Simulation summary

According to r²SCAN+rVV10, Co substituting for Ru (site 4 of 9) in Ru9Ir5 in P3m1 (11.1% Co) has a mean density of states in a window of roughly ±0.4 eV centred on EF of 0.864 states/eV per atom, a spin polarization ratio near the Fermi energy of -2.55 % and a maximum spin magnetic moment on a single atom of 1.949 μB.
According to LDA, a neutral titanium vacancy defect in TiTe in P4/nmm, tetragonal (cell size N_atoms = 32) has a mean density of states in a window of roughly ±0.4 eV centred on EF of 0.650 states/eV per atom.
According to AM05, substitutional zinc on the silicon site (site 1 of 2) in CaLaAgSi₃ in Fmmm, orthorhombic (1/12 substitution) has a mean density of states in a window of roughly ±0.4 eV centred on EF of 0.377 states/eV per atom.
According to HSE06, Mo substituting for Nb in NbGe2 in P3212 (1 in 9) has a mean density of states in a window of roughly ±0.4 eV centred on EF of 0.275 states/eV per atom.